DFT results

A complex of a boron dopant on an aluminum site and a carbon dopant on a nitrogen site in aluminium nitride (Cs-symmetric defect, net charge -1) was studied in HSE06 at r2SCAN's lattice, where its bond length B-C (at the defect) equals 1.637 Å.